Simulation summary

Calculations on trigonal gallium aluminum arsenide (Ga2AlAs3) (P3m1, trigonal) with GGA-PBEsol (remark: doubtful) yield a static dielectric constant ε_0 of 15.1.

Calculations on ScInAl2O6 (P-3m1) (at 6 GPa) with GGA-PBEsol yield a static dielectric constant ε_0 of 12.4.

When CsCl (Pm-3m) is measured, the static permittivity is 7.2 (table mostly at 300 K). With LDA, we obtain for rock-salt CsCl (Fm-3m, cubic) a static dielectric constant ε_0 of 5.4.

Calculations on rhombohedral magnesium lead oxide (MgPbO3) (R3c, rhombohedral) with GGA-PBE (remark: doubtful) yield a static dielectric constant ε_0 of 15.9.

With GGA-PBE, we obtain for trigonal magnesium zinc oxide (MgZnO2) (P3m1, trigonal) (under 15 GPa pressure) a static dielectric constant ε_0 of 6.7.

As measured, Na2SO4 (Fddd) has a static permittivity of 7.9 (298 K). Calculations on Na2SO4-V with GGA-PBEsol yield a static dielectric constant ε_0 of 5.7.

Calculations on MgZnSSe (P3m1) with GGA-PBEsol yield a static dielectric constant ε_0 of 8.4.

In experiments on unstrained SiC (6H, P63mc), the static permittivity is 10.2 (low frequency). With GGA-PBE, we obtain for 6H-SiC (P63mc, hexagonal) (biaxially strained by +1% in the (0001) plane) a static dielectric constant ε_0 of 10.6.

In the lab, unstrained AlNbO4 (C2/m) shows a static permittivity of 12 (ceramic, microwave frequency). With GGA-PBEsol, we obtain for orthorhombic aluminum niobium oxide (AlNbO4) (Pbcn, orthorhombic) (biaxially strained by -2.4% in the (001) plane) a static dielectric constant ε_0 of 61.8.

Calculations on hexagonal Ca2H3PO6 (P-62m, hexagonal) with r2SCAN+D3(BJ)-ATM yield a static dielectric constant ε_0 of 11.5.

Calculations on rhombohedral lithium vanadium oxide (Li7VO6) (R3, rhombohedral) with GGA-PBEsol yield a static dielectric constant ε_0 of 25.7.

In experiments on HfO2 (Fm-3m), the static permittivity is 22 (single crystal, 298 K, stabilized with 15% yttria). Calculations on cubic HfO2 (Fm-3m) with GGA-PBE yield a static dielectric constant ε_0 of 38.7.